isolated neutral Cl–Cs atom pair, pair energy minus the sum of the isolated-atom energies, lowest state found
functional: scalar-relativistic MP2
remark: not checked against measurements
pair interaction energy at an interatomic distance of 0.9 Å: 259.7 eV
pair interaction energy at an interatomic distance of 1 Å: 179.7 eV
pair interaction energy at an interatomic distance of 1.1 Å: 125.0 eV
pair interaction energy at an interatomic distance of 1.2 Å: 86.44 eV
pair interaction energy at an interatomic distance of 1.3 Å: 58.76 eV
pair interaction energy at an interatomic distance of 1.4 Å: 39.93 eV

isolated neutral Ar–Rh atom pair, pair energy minus the sum of the isolated-atom energies, lowest state found
functional: scalar-relativistic MP2
remark: not checked against measurements; less sure, as one determinant describes the pair poorly
pair interaction energy at an interatomic distance of 2.4 Å: -0.217 eV

isolated neutral Sc–Bi atom pair, pair energy minus the sum of the isolated-atom energies, lowest state found
functional: scalar-relativistic PBE0
remark: not checked against measurements
pair interaction energy at an interatomic distance of 0.7 Å: 775.4 eV
pair interaction energy at an interatomic distance of 0.8 Å: 474.5 eV
pair interaction energy at an interatomic distance of 0.9 Å: 303.5 eV
pair interaction energy at an interatomic distance of 1 Å: 200.8 eV

isolated neutral Tc–Ir atom pair, pair energy minus the sum of the isolated-atom energies, lowest state found
functional: scalar-relativistic Hartree-Fock
remark: not checked against measurements
pair interaction energy at an interatomic distance of 0.8 Å: 678.2 eV
pair interaction energy at an interatomic distance of 0.9 Å: 401.2 eV
pair interaction energy at an interatomic distance of 1 Å: 240.9 eV

isolated neutral Rb–Nb atom pair, pair energy minus the sum of the isolated-atom energies, lowest state found
functional: scalar-relativistic ωB97M-V
remark: not checked against measurements
pair interaction energy at an interatomic distance of 0.3 Å: 9465.6 eV
pair interaction energy at an interatomic distance of 0.35 Å: 6314.3 eV
pair interaction energy at an interatomic distance of 0.4 Å: 4431.7 eV
pair interaction energy at an interatomic distance of 0.45 Å: 3231.7 eV
pair interaction energy at an interatomic distance of 0.5 Å: 2312.0 eV
pair interaction energy at an interatomic distance of 0.6 Å: 1256.0 eV

isolated neutral Y–Mo atom pair, pair energy minus the sum of the isolated-atom energies, lowest state found
functional: scalar-relativistic LDA
remark: not checked against measurements
pair interaction energy at an interatomic distance of 0.7 Å: 798.3 eV
pair interaction energy at an interatomic distance of 0.8 Å: 493.4 eV
pair interaction energy at an interatomic distance of 0.9 Å: 304.6 eV
pair interaction energy at an interatomic distance of 1 Å: 188.0 eV
pair interaction energy at an interatomic distance of 1.1 Å: 115.9 eV
pair interaction energy at an interatomic distance of 1.2 Å: 71.42 eV

an isolated pair of neutral Ar and Lu atoms, lowest electronic state found, relative to the separate atoms
functional: scalar-relativistic Hartree-Fock
remark: not checked against measurements
pair interaction energy at an interatomic distance of 1.3 Å: 48.14 eV
pair interaction energy at an interatomic distance of 1.4 Å: 34.25 eV
pair interaction energy at an interatomic distance of 1.5 Å: 24.34 eV
pair interaction energy at an interatomic distance of 1.6 Å: 17.29 eV
pair interaction energy at an interatomic distance of 1.8 Å: 8.676 eV
pair interaction energy at an interatomic distance of 2 Å: 4.447 eV

isolated neutral Fe–Cs atom pair, pair energy minus the sum of the isolated-atom energies, lowest state found
functional: scalar-relativistic MP2
remark: not checked against measurements; less sure, as one determinant describes the pair poorly; far from CCSD(T), as second order isn't enough
pair interaction energy at an interatomic distance of 1.8 Å: 3.834 eV

isolated neutral Ca–Pb atom pair, pair energy minus the sum of the isolated-atom energies, lowest state found
functional: scalar-relativistic Hartree-Fock
remark: not checked against measurements; lacks spin-orbit coupling, which matters here
pair interaction energy at an interatomic distance of 1 Å: 198.5 eV
pair interaction energy at an interatomic distance of 1.1 Å: 135.8 eV
pair interaction energy at an interatomic distance of 1.2 Å: 94.55 eV
pair interaction energy at an interatomic distance of 1.3 Å: 66.56 eV
pair interaction energy at an interatomic distance of 1.4 Å: 47.22 eV
pair interaction energy at an interatomic distance of 1.5 Å: 33.74 eV

isolated neutral S–I atom pair, pair energy minus the sum of the isolated-atom energies, lowest state found
functional: scalar-relativistic LDA
remark: not checked against measurements
pair interaction energy at an interatomic distance of 2 Å: -2.394 eV
pair interaction energy at an interatomic distance of 2.2 Å: -3.422 eV

an isolated pair of neutral P and Fe atoms, lowest electronic state found, relative to the separate atoms
functional: scalar-relativistic LDA
remark: not checked against measurements
pair interaction energy at an interatomic distance of 1.8 Å: -3.500 eV
pair interaction energy at an interatomic distance of 2 Å: -3.780 eV

an isolated pair of neutral Mg and Cd atoms, lowest electronic state found, relative to the separate atoms
functional: scalar-relativistic r²SCAN
remark: not checked against measurements
pair interaction energy at an interatomic distance of 3 Å: -0.045 eV

isolated neutral Fe–Re atom pair, pair energy minus the sum of the isolated-atom energies, lowest state found
functional: scalar-relativistic r²SCAN
remark: not checked against measurements
pair interaction energy at an interatomic distance of 0.7 Å: 696.4 eV
pair interaction energy at an interatomic distance of 0.8 Å: 386.1 eV
pair interaction energy at an interatomic distance of 0.9 Å: 220.5 eV

an isolated pair of neutral B and C atoms, lowest electronic state found, relative to the separate atoms
functional: scalar-relativistic r²SCAN
remark: not checked against measurements
pair interaction energy at an interatomic distance of 0.6 Å: 58.83 eV
pair interaction energy at an interatomic distance of 0.7 Å: 35.84 eV
pair interaction energy at an interatomic distance of 0.8 Å: 19.96 eV
pair interaction energy at an interatomic distance of 0.9 Å: 9.522 eV
pair interaction energy at an interatomic distance of 1 Å: 2.905 eV
pair interaction energy at an interatomic distance of 1.1 Å: -1.094 eV

an isolated pair of neutral K and Ag atoms, lowest electronic state found, relative to the separate atoms
functional: scalar-relativistic ωB97M-V
remark: not checked against measurements
pair interaction energy at an interatomic distance of 0.25 Å: 9338.4 eV
pair interaction energy at an interatomic distance of 0.3 Å: 6236.3 eV
pair interaction energy at an interatomic distance of 0.35 Å: 4234.1 eV
pair interaction energy at an interatomic distance of 0.4 Å: 2958.8 eV
pair interaction energy at an interatomic distance of 0.45 Å: 2138.7 eV
pair interaction energy at an interatomic distance of 0.5 Å: 1586.5 eV

isolated neutral Se–In atom pair, pair energy minus the sum of the isolated-atom energies, lowest state found
functional: scalar-relativistic MP2
remark: not checked against measurements
pair interaction energy at an interatomic distance of 1 Å: 187.6 eV
pair interaction energy at an interatomic distance of 1.1 Å: 117.3 eV
pair interaction energy at an interatomic distance of 1.2 Å: 74.63 eV
pair interaction energy at an interatomic distance of 1.3 Å: 47.88 eV
pair interaction energy at an interatomic distance of 1.4 Å: 30.56 eV
pair interaction energy at an interatomic distance of 1.5 Å: 19.06 eV

an isolated pair of neutral Cl and Ti atoms, lowest electronic state found, relative to the separate atoms
functional: scalar-relativistic r²SCAN
remark: not checked against measurements; r2SCAN's free Ti atom has a configuration that isn't the lowest in CCSD(T)
pair interaction energy at an interatomic distance of 1.4 Å: 11.51 eV
pair interaction energy at an interatomic distance of 1.5 Å: 5.862 eV
pair interaction energy at an interatomic distance of 1.6 Å: 2.011 eV
pair interaction energy at an interatomic distance of 1.8 Å: -2.283 eV
pair interaction energy at an interatomic distance of 2 Å: -4.173 eV

isolated neutral Ge–Bi atom pair, pair energy minus the sum of the isolated-atom energies, lowest state found
functional: scalar-relativistic Hartree-Fock
remark: not checked against measurements; lacks spin-orbit coupling, which matters here
pair interaction energy at an interatomic distance of 1.1 Å: 145.3 eV
pair interaction energy at an interatomic distance of 1.2 Å: 93.51 eV
pair interaction energy at an interatomic distance of 1.3 Å: 61.12 eV
pair interaction energy at an interatomic distance of 1.4 Å: 40.33 eV
pair interaction energy at an interatomic distance of 1.5 Å: 26.65 eV
pair interaction energy at an interatomic distance of 1.6 Å: 17.51 eV

an isolated pair of neutral In and Xe atoms, lowest electronic state found, relative to the separate atoms
functional: scalar-relativistic MP2
remark: not checked against measurements
pair interaction energy at an interatomic distance of 1.2 Å: 134.2 eV
pair interaction energy at an interatomic distance of 1.3 Å: 91.06 eV
pair interaction energy at an interatomic distance of 1.4 Å: 63.07 eV
pair interaction energy at an interatomic distance of 1.5 Å: 44.35 eV
pair interaction energy at an interatomic distance of 1.6 Å: 31.51 eV
pair interaction energy at an interatomic distance of 1.8 Å: 16.19 eV

isolated neutral Co–Cd atom pair, pair energy minus the sum of the isolated-atom energies, lowest state found
functional: scalar-relativistic Hartree-Fock
remark: not checked against measurements
pair interaction energy at an interatomic distance of 0.3 Å: 8228.2 eV
pair interaction energy at an interatomic distance of 0.35 Å: 5539.3 eV
pair interaction energy at an interatomic distance of 0.4 Å: 3854.1 eV
pair interaction energy at an interatomic distance of 0.45 Å: 2777.9 eV
pair interaction energy at an interatomic distance of 0.5 Å: 2032.0 eV
pair interaction energy at an interatomic distance of 0.6 Å: 1068.7 eV

isolated neutral Zn–Hg atom pair, pair energy minus the sum of the isolated-atom energies, lowest state found
functional: scalar-relativistic MP2
remark: not checked against measurements
pair interaction energy at an interatomic distance of 1.4 Å: 34.41 eV
pair interaction energy at an interatomic distance of 1.5 Å: 22.38 eV
pair interaction energy at an interatomic distance of 1.6 Å: 14.59 eV
pair interaction energy at an interatomic distance of 1.8 Å: 6.227 eV
pair interaction energy at an interatomic distance of 2 Å: 2.648 eV
pair interaction energy at an interatomic distance of 2.2 Å: 1.106 eV

an isolated pair of neutral Cr and Fe atoms, lowest electronic state found, relative to the separate atoms
functional: scalar-relativistic PBE0
remark: not checked against measurements
pair interaction energy at an interatomic distance of 0.2 Å: 11435.9 eV
pair interaction energy at an interatomic distance of 0.25 Å: 6940.9 eV
pair interaction energy at an interatomic distance of 0.3 Å: 4440.8 eV
pair interaction energy at an interatomic distance of 0.35 Å: 2996.2 eV
pair interaction energy at an interatomic distance of 0.4 Å: 2117.7 eV
pair interaction energy at an interatomic distance of 0.45 Å: 1534.8 eV

isolated neutral Ag–Bi atom pair, pair energy minus the sum of the isolated-atom energies, lowest state found
functional: scalar-relativistic LDA
remark: not checked against measurements; lacks spin-orbit coupling, which matters here
pair interaction energy at an interatomic distance of 2 Å: 1.344 eV
pair interaction energy at an interatomic distance of 2.2 Å: -1.202 eV
pair interaction energy at an interatomic distance of 2.4 Å: -2.117 eV

isolated neutral Ba–Ir atom pair, pair energy minus the sum of the isolated-atom energies, lowest state found
functional: scalar-relativistic MP2
remark: not checked against measurements; lacks spin-orbit coupling, which matters here; far from CCSD(T), as second order isn't enough
pair interaction energy at an interatomic distance of 1.8 Å: 1.542 eV
pair interaction energy at an interatomic distance of 2 Å: -3.287 eV